DFT results

Compound & System & Method & Remark & Isotropic HFCC of ²⁹Si [MHz] & Anisotropic ²⁹Si hyperfine constant b (A∥ = a + 2b) [MHz] \\
\hline
diamond cubic silicon & complex of a substitutional platinum dopant and a substitutional arsenic dopant, charge -1, spin 1, about C3v symmetry, nucleus: Si with 3 Si at 2.34 to 2.36 Å and 1 As at 2.37 Å, 3.88 Å from the atom with the most spin, mean of 3 alike & hybrid DFT (HSE06) & the ground state is unsure; sensitive to the k-mesh; rough, as it's sensitive to the k-mesh; the isotropic part lacks core polarization & -10.2 & -1.24 \\